First-principles data

Q³ α-cristobalite SiO2(101) surface (4.9 SiOH nm⁻²), band of the Ru-C stretch of CH bonded to two C and Ru (one mode per cell) at the reacting site after the step O-H* + RuCp2 → O-Ru(C5H5)* + CpH, 1.6 nm² surface cell
functional: DFT (PBEsol)
remark: such values missed their lab check in r2SCAN+rVV10; the product may have lower forms; less sure, as it couples to atoms that were held
harmonic frequency ω: 463 cm⁻¹

otherwise H-covered Si(001)-2×1, band of the Si-H stretch of SiH bonded to Cl and two Si (one mode per cell) at the reacting site before the step Cl* + H* → HCl(g) (with one atom from each of two neighbouring top atoms that aren't dimerised (SiH-Cl and SiH-H); each site atom also has an outer H), 2.4 nm² cell
functional: r2SCAN+rVV10
harmonic frequency ω: 2163 cm⁻¹
anharmonic wavenumber estimated from a Morse potential: 2082 cm⁻¹
harmonic wavenumber ν̃ of the deuterated analogue (D instead of H): 1555 cm⁻¹